## body-centered cubic Na(111) deposited on trigonal TiTe₂(0001)
r2SCAN+rVV10 results
work of separation W_sep: 0.988 J/m²
minimum distance across the interface d_min: 3.06 Å
contact potential difference Φ(Na) − Φ(TiTe₂): -2.38 eV

## TaN(10-11) [P-62m] deposited on orthorhombic TiSi(110), coincidence cell 2
r2SCAN+rVV10 results
work of separation W_sep: 2.81 J/m²
minimum distance across the interface d_min: 1.82 Å
contact potential difference Φ(TaN) − Φ(TiSi): -0.0273 eV

## hexagonal MoC(11-20) deposited on triclinic HfZrO₄(101) [baddeleyite (-101)], coincidence cell 2
r2SCAN+rVV10 results
remark: this method failed a lab check: work of separation
work of separation W_sep: 2.44 J/m²

## hexagonal SrPd₅(11-21) deposited on monoclinic NdNbO₄(110)
r2SCAN+rVV10 results
remark: this method failed a lab check: work of separation
work of separation W_sep: 1.38 J/m²